Calculated properties

According to HSE, CoMoF₆ (R-3) (remark: not the ground state; doubtful) has a calculated bandgap energy of 2.25 eV.

At the AM05 level, Cs₂NaLiZn₂O₄ (Cm) shows a calculated bandgap energy of 2.02 eV.